Simulation summary

PBEsol run on ordered AlAs0.2Sb0.8 in R3m, No. 160, +2% biaxial strain in the (0001) plane finished: energy difference ΔE with respect to the unstrained lattice = 7.898 meV atom⁻¹, average in-plane stress (σxx + σyy)/2 (tensile > 0) = 2.228 GPa
PET-OMAD-S (machine-learned potential) run on ordered W0.375Mo0.625 in C2/m, No. 12, +4.5% shear strain between [001] and [010] finished: energy difference ΔE with respect to the unstrained lattice = 10.93 meV atom⁻¹, τ_shear = 5.032 GPa
PBE+D3(BJ) run on wurtzite indium antimonide, -1% biaxial strain in the (11-20) plane finished: energy difference ΔE with respect to the unstrained lattice = 1.686 meV atom⁻¹, average in-plane stress (σxx + σyy)/2 (tensile > 0) = -0.761 GPa
PBEsol run on MgAl3 in Cmmm, No. 65, +3% biaxial strain in the (001) plane, other dimensions held (remark: doubtful) finished: energy difference ΔE with respect to the unstrained lattice = 14.13 meV atom⁻¹